First-principles data

According to r2SCAN, a (100)-oriented surface of Al2Mg3Si3O12 (space group No. 230) (remark: may be polar) has a surface energy γ of 2.03 J m-2. At the r2SCAN level, Ru3Os6Ga3Al3GeSi8 (space group P-1) shows a shear modulus μ of 117 GPa and a Young's modulus of 297 GPa. At the r2SCAN level, a (110)-oriented surface of ordered ZnTe0.75S0.25 (space group No. 31) shows an ionization energy of 5.73 eV. At the r2SCAN level, Al6Mg5O14 (space group No. 2) shows an electronic contribution to the dielectric constant from r2SCAN of 2.94. At the r²SCAN+rVV10 level, GaCuGe2P4 (space group No. 82) (temperature: 300) shows a max. principal κ_L (300 K, BTE, r2SCAN) of 54.80 W/mK, a Tr(κ_L)/3 of the isotopically pure material at 300 K (BTE, r2SCAN functional) of 58.44 W/mK, a 4-phonon to total scattering rate ratio for heat-carrying modes (phonon BTE, r2SCAN, 300 K) of 10.3 %, a r2SCAN BTE mean free path Λ_50 at 50% thermal conductivity accumulation at 300 K of 406.6 nm, a BTE-calculated LTC along the a axis at 300 K using r2SCAN of 54.80 W/mK and a κ_L along b at 300 K (r2SCAN, phonon BTE) of 54.80 W/mK. According to r2SCAN, a (100)-oriented surface of Sn2Rb2O3 (space group No. 199) has a surface energy γ of 0.47 J m-2. According to HSE06, manganese thiogallate (MnGa2S4) (space group No. 82) has an enthalpy of formation of -0.93 eV per atom. According to r²SCANh, TiGaLiO4 (space group No. 74) has a static dielectric constant ε_0 of 39.2. At the r²SCAN+rVV10 level, SiBCP (space group No. 160) shows an enthalpy of formation of -0.27 eV per atom. At the PBEsol level, Al2Ta4C5 (space group No. 164) shows an enthalpy of formation of -0.45 eV per atom. According to Boltzmann equation in PET-MAD, on a structure that the potential relaxed and DFT didn't, YScO3 (space group R-3) (temperature: 300) has a mean lattice thermal conductivity κ_L at 300 K (BTE, machine learning potential) of 9.71 W/mK, a κ_L along the highest-κ_L direction (BTE, MLIP, 300 K) of 9.81 W/mK, a lattice contribution to the thermal conductivity at 300 K, minimized over direction (Boltzmann equation, ML interatomic potential) of 9.66 W/mK, a κ_ph anisotropy ratio (max/min, 300 K, MLFF + BTE) of 1.02, a κ_L,avg (300 K, isotopically pure, BTE, MLIP) of 9.72 W/mK and a phonon ⟨Γ/ω⟩ at 300 K (MLIP, BTE) of 1.70 %. As measured, YScO3 (cubic sesquioxide, Ia-3) has a thermal conductivity of 4.1 W/(m K) (single crystal, undoped). According to r²SCAN, for the best-conducting or the mean polarisation, BeLi3C2 (space group No. 8) (remark: above a zero of ε1 at 1.53 eV that is too damped to count) has an energy of the first plasmon for the polarisation of highest conductivity or averaged over polarisations of 15.07 eV.